formula	space group	system	theory	remark	result
Cs2PrTe2Br	P-3m1	-	r2SCAN+rVV10	-	ρ_calc 4.77 g/cm3; decomposition energy (negative if stable) 23 meV atom⁻¹
barite (BaSO4)	-	(001)-oriented surface	GGA-PBEsol	-	surface energy per unit area 0.35 J/m^2
Al4Si3O12	P-1	-	r²SCAN	-	formation energy from the elements -3.13 eV atom⁻¹
TaWSi4	P4/mmm	(211)-oriented surface	r²SCAN	-	surface energy per unit area 2.44 J/m^2
pyrochlore La2Ce2O7	-	(111)-oriented surface	r²SCAN	may be polar	surface energy per unit area 1.10 J/m^2
Sr2Pr2O5	R-3m	-	r²SCAN	-	average volume per atom 16.7 Å³ per atom
Sr4HfTi3O12	I41/a	-	HSE	-	average volume per atom 12.3 Å³ per atom
Li2Zr7N10	C2/m	-	r²SCAN	-	ρ_calc 5.51 g/cm3; cohesive energy (E_coh) 6.42 eV atom⁻¹
V3TcMn2	Cmmm	-	r²SCAN	-	magnetization M 0.05 Bohr magnetons per atom
NdSbO4	C2/c	-	r²SCAN	-	average volume per atom 13.4 Å³ per atom
HfSn2O4	P42/mbc	-	r2SCAN, with faces that a learned potential relaxed and DFT didn't	-	E_form of a 5 nm particle from MLFF-relaxed slabs not re-relaxed in DFT -2.266 eV atom⁻¹
BaCa4O5	I4/m	-	r²SCAN	-	ρ_calc 4.08 g/cm3; decomposition energy (negative if stable) 94 meV atom⁻¹; cohesive energy (E_coh) 5.49 eV atom⁻¹
MnW7Se15Br	Cm	-	r2SCAN+rVV10	-	ρ_calc 8.63 g/cm3; decomposition energy (negative if stable) 106 meV atom⁻¹; cohesive energy (E_coh) 4.89 eV atom⁻¹
BaCo3O6	Cmcm	-	r2SCAN+rVV10	the magnetic order is undecided	magnetization M 0.00 Bohr magnetons per atom
Sr16Bi7PdPtSc7O48	P-1	-	r2SCANh	-	calculated band-gap energy 1.68 eV
CaCoAs2O7	P21/c	O interstitial (O_i)	r2SCAN+U	-	binding energy (BE) of one additional O atom -0.54 eV; partial atomic volume of a single added O atom -9.7 Å³; Δμ_tot of the cell upon incorporation of a single O atom 0.00 Bohr magnetons; abs(ΔV) for one added O atom 9.7 Å³